Calculated properties

Calculations on an interstitial W atom in m-HfO2 (charge state +4) with DFT-r2SCAN (remark: the ground state's spin is unsure) yield a mean Bader charge on 2 Hf atoms at 3.0 Å from the defect centre of 2.61 e, a Bader charge of one Hf atom 3.1 Å from the defect center of 2.63 e, a Bader charge of one O atom 3.3 Å from the defect center of -1.35 e, a Bader charge of one Hf atom 3.3 Å from the defect center of 2.67 e, a Bader charge of one O atom 3.4 Å from the defect center of -1.34 e and a Bader charge of one O atom 4.0 Å from the defect center of -1.28 e.